Calculated properties

HSE06 ΔSCF on r2SCAN+rVV10 geometries predicts that an O atom (in C8H19N2OW; bonded to H and W, and to Hf of the surface) of the adsorbed product of the step O-W(NtBu)2(NMe2)* + H2O → O-W(NtBu)2(OH)* + HNMe2 (earlier: W(NtBu)2(NMe2)2 binds at O-H and loses NMe2 as HNMe2) on OH-terminated m-HfO₂(-111) (terminal OH: 2.3 nm⁻², bridging OH: 2.3 nm⁻²) (coverage 0.76 per nm²) (remark: its lab check passed, but had no case like this; the product may have lower forms) has an EB(O 1s) (adsorbate-free surface E_vac = 0, calibrated to one experimental line) of 537.58 eV and an O 1s chemical shift referenced to the substrate's own O 1s line of 2.38 eV.
transition-state theory on r2SCAN+rVV10 predicts that the reaction O-SiH2I* + H2O2 → O-SiHI(OH)* + H2O (oxidant's insertion; following O-H* + SiH2I2 → O-SiH2I* + HI; the grafted Si is bonded to one O of the surface) on α-cristobalite SiO2(101) with 4.9 single silanols per nm² (1.63 nm² cell) (remark: not checked against measurements; a lower path may exist; other bonds change too) has a log10(k/s⁻¹) from the adsorbed state at 300 °C of 7.9 and a log10(k/s⁻¹) from the adsorbed state at 400 °C of 8.5.